| Formula | Space group | Functional | Remark | Formation enthalpy [eV per atom] |
|---|---|---|---|---|
| GeZrCSn | P3m1 | rev-vdW-DF2 | - | 0.38 |
| ordered AlTe0.25Se0.5S0.25 | P3m1, trigonal | DFT-LDA | doubtful: it includes the strain energy of another functional's geometry | -0.62 |
| ordered NbAs0.125P0.875 | C2, monoclinic | DFT (PBEsol) | doubtful: it includes the strain energy of another functional's geometry | -1.03 |
| SnSi7C4Ge4 | P3m1 | DFT (PBE) | doubtful: it includes the strain energy of another functional's geometry | 0.29 |
| intermetallic Ag2Cu3 | R-3m, rhombohedral | MACE-MPA-0 (machine-learned potential) | - | 0.10 |
| B6N5P | Cm, monoclinic | SCAN | doubtful: it includes the strain energy of another functional's geometry | -0.88 |
| barium ruthenium niobium oxide (Ba2RuNbO6) | P4/mmm, tetragonal | DFT (PBEsol) | - | -2.54 |
| Ta2WCN2 | Pm, monoclinic | r2SCAN+rVV10 | doubtful: it includes the strain energy of another functional's geometry | -0.81 |